Calculated properties

1. VSn2 (Fddd, no. 70): PBE average DOS within approximately ±0.4 eV of the Fermi level 0.726 states/eV per atom
2. B4P3N (Pm-3m): r2SCAN average DOS within approximately ±0.4 eV of the Fermi level 0.277 states/eV per atom
3. Cd3Se2Te (P-3m1, no. 164), Br-for-Te substitution, 1 in every 4 substituted: LDA average DOS within approximately ±0.4 eV of the Fermi level 0.166 states/eV per atom
4. SiSn (Pmma, no. 51), Sb-for-Sn substitution, 1 in every 16 substituted: r2SCAN average DOS within approximately ±0.4 eV of the Fermi level 0.143 states/eV per atom
5. HfZr2N3 (Immm): r2SCAN average DOS within approximately ±0.4 eV of the Fermi level 0.308 states/eV per atom
6. TaMoSe4 (P-6m2, no. 187), neutral vacancy on the Mo sublattice, 24-atom supercell: rev-vdW-DF2 average DOS within approximately ±0.4 eV of the Fermi level 0.722 states/eV per atom
7. YAu4Ag (F-43m, no. 216), In-for-Au substitution, 1 in every 16 substituted: PBE average DOS within approximately ±0.4 eV of the Fermi level 0.444 states/eV per atom
8. fcc Ir (Fm-3m), Pd substituting for Ir, 1 in 27: WC average DOS within approximately ±0.4 eV of the Fermi level 0.972 states/eV per atom
9. Zr3TaC4 (R-3m), neutral Zr vacancy (site 1 of 2), 32-atom cell: r2SCAN average DOS within approximately ±0.4 eV of the Fermi level 0.229 states/eV per atom
10. SrCuSb (P63/mmc, no. 194), neutral vacancy on the Sb sublattice, 24-atom supercell: PBEsol (remark: doubtful) average DOS within approximately ±0.4 eV of the Fermi level 0.246 states/eV per atom
11. TiPt3Si4 (Pm, no. 6), Ge-for-Si substitution (site 1 of 4), 1 in every 16 substituted: PBE average DOS within approximately ±0.4 eV of the Fermi level 0.506 states/eV per atom
12. tetrataenite (NiFe), (001) biaxial strain, ε∥ = +0.75%: MS2 average DOS within approximately ±0.4 eV of the Fermi level 0.620 states/eV per atom, near-EF spin polarization -43.33 %, maximum spin magnetic moment on a single atom 2.736 μ_B [measured: unstrained Fe0.5Ni0.5 (alloy, Fm-3m): ordered moment 2.6 μB (for Fe, neutron diffraction and magnetometry)]
13. WMoN2 (P-3m1, no. 164): r2SCAN average DOS within approximately ±0.4 eV of the Fermi level 0.439 states/eV per atom
14. HfTi4N5 (R-3m), neutral N vacancy (site 2 of 3), 40-atom cell: PBEsol average DOS within approximately ±0.4 eV of the Fermi level 0.394 states/eV per atom
15. ZrTa5C6 (P-3m1, no. 164), B-for-C substitution (site 3 of 3), with 16.7% boron: LDA average DOS within approximately ±0.4 eV of the Fermi level 0.305 states/eV per atom
16. NiMg (Pm-3m), Ag substituting for Ni, 1 in 16: WC average DOS within approximately ±0.4 eV of the Fermi level 0.493 states/eV per atom